[PBEsol on HSE06 geometries] ZrHfO4 (Pc), defect pair of substitutional aluminum on the hafnium site and substitutional scandium on the hafnium site, polar orthorhombic phase, Hf and Zr in alternate (001) planes, charge -1, spin 1/2, about C1 symmetry, nucleus: Hf with 7 O at 2.05 to 2.25 Å, 3.65 Å from the atom with the most spin (remark: this charge is never the stable one; the isotropic part lacks core polarization): Hf-177 isotropic HFCC = -8.31 MHz, axial part (A∥ − A_iso)/2 of the ¹⁷⁷Hf hyperfine tensor = 0.25 MHz
[r2SCAN on HSE06 geometries] hafnon (HfSiO4), defect pair of a silicon-on-hafnium antisite defect and the oxygen vacancy, charge +1, spin 1/2, about Cs symmetry, nucleus: Hf with 8 O at 2.10 to 2.28 Å, 3.65 Å from the atom with the most spin (remark: this charge is never the stable one; the isotropic part lacks core polarization): Hf-177 isotropic HFCC = 30.3 MHz, axial part (A∥ − A_iso)/2 of the ¹⁷⁷Hf hyperfine tensor = 2.20 MHz
[HSE06] monoclinic HfO2, substitutional vanadium on the hafnium site, charge -1, spin 1, about C1 symmetry, nucleus: Hf with 7 O at 2.04 to 2.25 Å, 3.4 Å from the atom with the most spin (remark: hardly checked against measurements for such a metal; the isotropic part lacks core polarization): Hf-177 isotropic HFCC = 2.54 MHz, axial part (A∥ − A_iso)/2 of the ¹⁷⁷Hf hyperfine tensor = 0.14 MHz
[DD-PBE0 on HSE06 geometries] zinc-blende GaP (F-43m), Hf on Ga's site, charge -1, spin 1, about C3v symmetry, nucleus: Hf with 4 P at 2.48 to 2.49 Å, part of the defect and with the most spin (remark: hardly checked against measurements for such a metal; the orbital term is left out, and may be large; the isotropic part lacks core polarization): Hf-177 isotropic HFCC = -2.49 MHz, axial part (A∥ − A_iso)/2 of the ¹⁷⁷Hf hyperfine tensor = -0.80 MHz
[HSE06] α-quartz GeO2 (P3121), defect pair of substitutional hafnium on the germanium site and substitutional phosphorus on the germanium site, charge 0, spin 1/2, about C1 symmetry, nucleus: Hf with 5 O at 1.92 to 2.23 Å, part of the defect, 4.63 Å from the atom with the most spin (remark: this charge is never the stable one; the isotropic part lacks core polarization): Hf-177 isotropic HFCC = 6.74 MHz, axial part (A∥ − A_iso)/2 of the ¹⁷⁷Hf hyperfine tensor = 0.60 MHz
[r2SCAN on HSE06 geometries] α-Al2O3, defect pair of substitutional hafnium on the aluminum site and substitutional hafnium on the aluminum site, charge +1, spin 1/2, about D3 symmetry, nucleus: Hf with 6 O at 2.01 to 2.15 Å, part of the defect and with the most spin, mean of 2 alike (remark: hardly checked against measurements for such a metal; the orbital term is left out, and may be large; the isotropic part lacks core polarization): Hf-177 isotropic HFCC = 21.3 MHz, axial part (A∥ − A_iso)/2 of the ¹⁷⁷Hf hyperfine tensor = 3.75 MHz
[PBEsol on HSE06 geometries] monoclinic ZrO2 (P21/c), Ge on Zr's site next to Hf on Zr's site, charge -1, spin 1/2, about C1 symmetry, nucleus: Hf with 7 O at 2.04 to 2.27 Å, part of the defect, 3.06 Å from the atom with the most spin (remark: this charge is never the stable one; the isotropic part lacks core polarization): Hf-177 isotropic HFCC = 4.49 MHz, axial part (A∥ − A_iso)/2 of the ¹⁷⁷Hf hyperfine tensor = 0.50 MHz